tetragonal ZrCu2GeSi (P4/nmm, No. 129) by a learned potential, on a structure that the potential relaxed and DFT didn't -> volume by a learned potential, on a structure that it relaxed and DFT didn't 14.70 Å³ per atom, formation energy by a learned potential, on a structure that it relaxed and DFT didn't -0.399 eV per atom, energy above rivals by a learned potential, on a structure that it relaxed and DFT didn't 47 meV per atom
Sr2CaNi8Au (R-3m) by a learned potential, on a structure that the potential relaxed and DFT didn't -> volume by a learned potential, on a structure that it relaxed and DFT didn't 15.86 Å³ per atom, formation energy by a learned potential, on a structure that it relaxed and DFT didn't -0.111 eV per atom, energy above rivals by a learned potential, on a structure that it relaxed and DFT didn't 57 meV per atom
Ba2Pd (P63/mmc) by a learned potential, on a structure that the potential relaxed and DFT didn't -> volume by a learned potential, on a structure that it relaxed and DFT didn't 34.29 Å³ per atom, formation energy by a learned potential, on a structure that it relaxed and DFT didn't -0.229 eV per atom, energy above rivals by a learned potential, on a structure that it relaxed and DFT didn't 196 meV per atom
Tl2MoO6 (P-31m) by a learned potential, on a structure that the potential relaxed and DFT didn't -> volume by a learned potential, on a structure that it relaxed and DFT didn't 12.45 Å³ per atom, formation energy by a learned potential, on a structure that it relaxed and DFT didn't -1.169 eV per atom, energy above rivals by a learned potential, on a structure that it relaxed and DFT didn't 158 meV per atom
hexagonal Sm3Sc3RhPd2 (P-62m, No. 189) by a learned potential, on a structure that the potential relaxed and DFT didn't -> volume by a learned potential, on a structure that it relaxed and DFT didn't 22.82 Å³ per atom, formation energy by a learned potential, on a structure that it relaxed and DFT didn't -0.618 eV per atom, energy above rivals by a learned potential, on a structure that it relaxed and DFT didn't 42 meV per atom
monoclinic Rh4Pd2Pt2Ge8H (Pc, No. 7) by a learned potential, on a structure that the potential relaxed and DFT didn't -> volume by a learned potential, on a structure that it relaxed and DFT didn't 24.92 Å³ per atom, formation energy by a learned potential, on a structure that it relaxed and DFT didn't -0.180 eV per atom, energy above rivals by a learned potential, on a structure that it relaxed and DFT didn't 364 meV per atom
tetragonal LiWAl (P4/nmm, No. 129) by a learned potential, on a structure that the potential relaxed and DFT didn't -> volume by a learned potential, on a structure that it relaxed and DFT didn't 16.04 Å³ per atom, formation energy by a learned potential, on a structure that it relaxed and DFT didn't -0.017 eV per atom, energy above rivals by a learned potential, on a structure that it relaxed and DFT didn't 123 meV per atom
rhombohedral TaMoC2 (R3, No. 146) by a learned potential, on a structure that the potential relaxed and DFT didn't -> volume by a learned potential, on a structure that it relaxed and DFT didn't 11.87 Å³ per atom, formation energy by a learned potential, on a structure that it relaxed and DFT didn't -0.108 eV per atom, energy above rivals by a learned potential, on a structure that it relaxed and DFT didn't 345 meV per atom
rhombohedral Ni2RuCu2Ga5 (R-3m, No. 166) by a learned potential, on a structure that the potential relaxed and DFT didn't -> volume by a learned potential, on a structure that it relaxed and DFT didn't 12.83 Å³ per atom, formation energy by a learned potential, on a structure that it relaxed and DFT didn't -0.266 eV per atom, energy above rivals by a learned potential, on a structure that it relaxed and DFT didn't 119 meV per atom
triclinic Li7Al3O8 (P-1, No. 2) by a learned potential, on a structure that the potential relaxed and DFT didn't -> volume by a learned potential, on a structure that it relaxed and DFT didn't 9.30 Å³ per atom, formation energy by a learned potential, on a structure that it relaxed and DFT didn't -2.745 eV per atom, energy above rivals by a learned potential, on a structure that it relaxed and DFT didn't 42 meV per atom
Fe3Si4O10Cl2 (C2/m) by a learned potential, on a structure that the potential relaxed and DFT didn't -> volume by a learned potential, on a structure that it relaxed and DFT didn't 12.24 Å³ per atom, formation energy by a learned potential, on a structure that it relaxed and DFT didn't -2.511 eV per atom, energy above rivals by a learned potential, on a structure that it relaxed and DFT didn't 14 meV per atom
orthorhombic LaLu2Al4 (Immm, No. 71) by a learned potential, on a structure that the potential relaxed and DFT didn't -> volume by a learned potential, on a structure that it relaxed and DFT didn't 23.01 Å³ per atom, formation energy by a learned potential, on a structure that it relaxed and DFT didn't -0.447 eV per atom, energy above rivals by a learned potential, on a structure that it relaxed and DFT didn't 31 meV per atom
tetragonal BaPtHg (P4/nmm, No. 129) by a learned potential, on a structure that the potential relaxed and DFT didn't -> volume by a learned potential, on a structure that it relaxed and DFT didn't 26.55 Å³ per atom, formation energy by a learned potential, on a structure that it relaxed and DFT didn't -0.553 eV per atom, energy above rivals by a learned potential, on a structure that it relaxed and DFT didn't 138 meV per atom
rhombohedral LiLa2MnO6 (R-3, No. 148) by a learned potential, on a structure that the potential relaxed and DFT didn't -> volume by a learned potential, on a structure that it relaxed and DFT didn't 11.11 Å³ per atom, formation energy by a learned potential, on a structure that it relaxed and DFT didn't -2.840 eV per atom, energy above rivals by a learned potential, on a structure that it relaxed and DFT didn't 58 meV per atom
Ba2IrI2 (R-3m) by a learned potential, on a structure that the potential relaxed and DFT didn't -> volume by a learned potential, on a structure that it relaxed and DFT didn't 42.52 Å³ per atom, formation energy by a learned potential, on a structure that it relaxed and DFT didn't -0.827 eV per atom, energy above rivals by a learned potential, on a structure that it relaxed and DFT didn't 530 meV per atom
Dy6Ni16Be7 (Fm-3m) by a learned potential, on a structure that the potential relaxed and DFT didn't -> volume by a learned potential, on a structure that it relaxed and DFT didn't 13.06 Å³ per atom, formation energy by a learned potential, on a structure that it relaxed and DFT didn't -0.372 eV per atom, energy above rivals by a learned potential, on a structure that it relaxed and DFT didn't 91 meV per atom
tetragonal K2NiBi2 (P4/mbm, No. 127) by a learned potential, on a structure that the potential relaxed and DFT didn't -> volume by a learned potential, on a structure that it relaxed and DFT didn't 29.59 Å³ per atom, formation energy by a learned potential, on a structure that it relaxed and DFT didn't -0.172 eV per atom, energy above rivals by a learned potential, on a structure that it relaxed and DFT didn't 178 meV per atom
orthorhombic LaYNiBr (Pnma, No. 62) by a learned potential, on a structure that the potential relaxed and DFT didn't -> volume by a learned potential, on a structure that it relaxed and DFT didn't 27.29 Å³ per atom, formation energy by a learned potential, on a structure that it relaxed and DFT didn't -0.898 eV per atom, energy above rivals by a learned potential, on a structure that it relaxed and DFT didn't 98 meV per atom
orthorhombic Y2ScPt (Pnma, No. 62) by a learned potential, on a structure that the potential relaxed and DFT didn't -> volume by a learned potential, on a structure that it relaxed and DFT didn't 25.16 Å³ per atom, formation energy by a learned potential, on a structure that it relaxed and DFT didn't -0.694 eV per atom, energy above rivals by a learned potential, on a structure that it relaxed and DFT didn't 57 meV per atom
tetragonal TaRe2Si2 (I4/mmm, No. 139) by a learned potential, on a structure that the potential relaxed and DFT didn't -> volume by a learned potential, on a structure that it relaxed and DFT didn't 14.15 Å³ per atom, formation energy by a learned potential, on a structure that it relaxed and DFT didn't -0.402 eV per atom, energy above rivals by a learned potential, on a structure that it relaxed and DFT didn't 30 meV per atom
tetragonal PbMn6O12 (I4/m, No. 87) by a learned potential, on a structure that the potential relaxed and DFT didn't -> volume by a learned potential, on a structure that it relaxed and DFT didn't 10.64 Å³ per atom, formation energy by a learned potential, on a structure that it relaxed and DFT didn't -1.855 eV per atom, energy above rivals by a learned potential, on a structure that it relaxed and DFT didn't -7 meV per atom
monoclinic NaCuNi2O6 (C2/m, No. 12) by a learned potential, on a structure that the potential relaxed and DFT didn't -> volume by a learned potential, on a structure that it relaxed and DFT didn't 11.69 Å³ per atom, formation energy by a learned potential, on a structure that it relaxed and DFT didn't -0.929 eV per atom, energy above rivals by a learned potential, on a structure that it relaxed and DFT didn't 82 meV per atom